{"formula": "GaBN2", "sg": "P-4m2", "xc": "B3LYP", "remark": "doubtful: the cell and its end members may not have kept one structure", "alloy formation enthalpy from the F-43m parent compounds GaN and BN [meV per atom]": 375.5}